Computed values

phonons at Γ and the response to a field (r2SCAN+rVV10) predicts that TlSe-type InTe₂Tl (temperature: 300, carriers: electrons, doping: 19) has an effective PO phonon energy ħω_PO of 9 meV.